First-principles data

PBEsol ΔSCF on r2SCAN+rVV10 geometries run on bare Ru(0001), surface Ru atom (bonded to H and 9 Ru; level with the adsorbate-free surface's top heavy atom; one of 3 alike) beside reacted HCl (split into Cl (on Ru) and H (on Ru)), coverage 0.99 per nm² (remark: other products may be lower) finished: Ru 3d5/2 BE (vs. E_F, one-point calibration to experiment) = 279.70 eV, Ru 3d5/2 core-level shift with respect to the substrate line = -0.30 eV
PBEsol ΔSCF on r2SCAN+rVV10 geometries run on clean (110) surface of RuAl, surface Ru atom (bonded to 6 Al and 4 Ru, and to Cl of the adsorbate; level with the adsorbate-free surface's top heavy atom; one of 2 alike) beside reacted NbCl5 (split into Cl3Nb (on Al and Ru) and 2 × Cl (on Al and Ru)), adsorbate coverage of 1.00 per nm² (remark: its lab check passed, but had no case like this; its calibration, in a metal, may not carry over; other products may be lower) finished: Ru 3d5/2 BE (vs. E_F, one-point calibration to experiment) = 278.69 eV